DD-PBE0 on HSE06 geometries gives a complex of a nitrogen vacancy and a carbon atom occupying a nitrogen lattice site (V_N–C_N) in hexagonal boron nitride (at the measured lattice, charge +1, spin 1/2, about Cs symmetry, nucleus: B with 1 N at 1.41 Å and 1 C at 1.51 Å, 1.51 Å from the atom with the most spin) an isotropic ¹¹B hyperfine coupling constant of -22.3 MHz, a dipolar hyperfine coupling T of ¹¹B (A∥ = a_iso + 2T) of -2.90 MHz, a ¹¹B quadrupolar coupling constant CQ of -4.02 MHz and a ∫(ρ↑ − ρ↓) dV over the atom's Voronoi cell of 0.062 electrons.